DFT results

Task: estimate the r2SCAN+rVV10 result for orthorhombic NaAuZn in Pnma.
Answer: mass density 8.07 g/cc, energy relative to the most stable decomposition products 20 meV per atom, cohesive energy per atom 2.47 eV/atom and DOS at the Fermi level 0.28 per eV per atom

Q: What does r2SCAN meta-GGA give for cubic Li2HgSn in F-43m?
A: The formation energy from the elements is -0.35 eV/atom.